Calculated properties

C6H6As2Cl4N2 in P-1 | r2SCAN+rVV10 | K/G 2.09 | longitudinal wave velocity 2.80 km s⁻¹ | transverse speed of sound 1.51 km s⁻¹ | average sound velocity 1.69 km s⁻¹ | θ_Debye 206 K | minimum lattice thermal conductivity κ_min 0.54 W/(m K)
orthorhombic Ga3Ru2Sr in Cmcm | r²SCAN | interband part of Im ε(ω) at a photon energy of 3 eV 6.2 | interband part of Im ε(ω) at a photon energy of 5 eV 6.5
tetragonal RuNi12Fe3 in P4/mmm | r²SCAN | ρλ along the worst axis 10.5 ×10⁻¹⁶ Ω m² | current spin polarization 66 %
orthorhombic Rh2Y3Ge3 in Cmcm | r²SCAN | ρλ along the worst axis 41.5 ×10⁻¹⁶ Ω m²
tetragonal Pd6TiTe in P4/mmm | r²SCAN | elastic stiffness constant C11 216 GPa | elastic stiffness constant C12 143 GPa | elastic stiffness constant C13 123 GPa | elastic stiffness constant C33 203 GPa | elastic stiffness constant C44 37.8 GPa | elastic stiffness constant C66 81.2 GPa
orthorhombic PtIrRhV in Pmmm | r²SCAN | interband part of Im ε(ω) at a photon energy of 3 eV 27 | interband part of Im ε(ω) at a photon energy of 5 eV 6.4
monoclinic ZnZr2Mg in Cm | r²SCAN | unscreened plasma frequency 3.18 eV | Fermi velocity vF (rms) 3.12 ×10⁵ m/s | ρ0λ product 16.1 ×10⁻¹⁶ Ω m² | ħω_p,min 2.91 eV | largest intraband plasma frequency 3.57 eV | resistivity × MFP along the best axis 13.7 ×10⁻¹⁶ Ω m²
monoclinic U2MnTl2Se6 in C2/m | r2SCAN+rVV10 | unscreened plasma frequency 0.68 eV | Fermi velocity vF (rms) 1.61 ×10⁵ m/s | ρ0λ product 183 ×10⁻¹⁶ Ω m² | ħω_p,min 0.21 eV | largest intraband plasma frequency 1.13 eV | resistivity × MFP along the best axis 69.6 ×10⁻¹⁶ Ω m²
tetragonal Ir12HfSc3 in P4/mmm | r²SCAN | interband part of Im ε(ω) at a photon energy of 3 eV 18 | interband part of Im ε(ω) at a photon energy of 5 eV 13
monoclinic TiU2K2Se6 in C2/m | r2SCAN+rVV10 | magnitude of the Ti quadrupole coupling constant 7.70 MHz | highest NQR transition frequency for Ti 1.65 MHz
CaScSi3O8(OH) in P-1 | r²SCAN | elastic stiffness constant C45 -0.5 GPa | elastic stiffness constant C46 -6.6 GPa | elastic stiffness constant C56 3.1 GPa
monoclinic PaTm2Tl2S6 in C2/m | r2SCAN+rVV10 | cell volume per atom 27.6 Å3/atom
monoclinic BiCa in C2/m | r2SCAN+rVV10 | interband part of Im ε(ω) at a photon energy of 3 eV 11 | interband part of Im ε(ω) at a photon energy of 5 eV 7.5
monoclinic Ag3Na2KCl6 in C2/m | r2SCAN+rVV10 shifted to the HSE06 gap | energy at which direct absorption first reaches 1 per micrometre 4.80 eV | calculated energy difference ΔE (absorption onset minus band gap) 0.86 eV | energy at which direct absorption first reaches 10 per micrometre 5.90 eV | direct absorption coefficient at 589 nm 0.00 per μm | ideal PCE at 0.5 μm absorber thickness (direct transitions only) 0.0 %
rhombohedral MgAg2Cs2Br6 in R-3m | r2SCAN+rVV10 | electron occupation of the 5p subshell per cesium atom 6.0 | DOS-weighted average of E − E_VBM over occupied Cs 5p states -7.20 eV | electron occupation of the 4d subshell per silver atom 9.9 | DOS-weighted average of E − E_VBM over occupied Ag 4d states -2.50 eV | electron occupation of the 4p subshell per bromine atom 5.7 | DOS-weighted average of E − E_VBM over occupied Br 4p states -1.74 eV
monoclinic ZnRhMn in Cm | r²SCAN | logarithmic derivative of the magnetic moment with respect to volume 0.55 | bulk modulus 148 GPa